First-principles data

* Mg4Zn3 in P63/m, (0001) surface, 11.5 Å film: optB88-vdW WF 3.44 eV
* TiIrGe(112̄0) in P6̄m2, #187, t_film = 10.6 Å: v2-sregTM WF 4.63 eV
* AgCu₇(110) in P4/mmm, #123, t_film = 7.4 Å: DFT-HSE06 (remark: doubtful) WF 4.20 eV
* Ta7Cr6, (10-11) film, about 8 Å thick: DFT-r2SCAN WF 4.12 eV
* Ta₄Rh₅In(110) in P4/mmm, #123, t_film = 4.1 Å: DFT-HSE06 WF 4.26 eV
* Pt₂Sn₃(101̄1) in R3̄c, #167, t_film = 11.1 Å: DFT-r2SCAN WF 4.42 eV
* rock-salt YSb in Fm-3m, (001) surface, 15.3 Å film: DFT-r2SCAN WF 4.07 eV
* CaYRh4Sn2 in P-6m2, (11-20) surface, 6.7 Å film: DFT-r2SCAN WF 3.81 eV
* MgPtPdGe(110) in F4̄3m, #216, t_film = 8.8 Å: DFT-PBEsol WF 4.37 eV
* YPd2Ga in Pnma, (100) surface, 10.9 Å film: DFT-r2SCAN WF 4.33 eV
* NiCu₆(001) in C2/m, #12, t_film = 15.0 Å: DFT-PBEsol WF 4.62 eV
* VNi₃(101̄0) in P6₃/mmc, #194, t_film = 8.5 Å: vdW-DF-cx WF 4.52 eV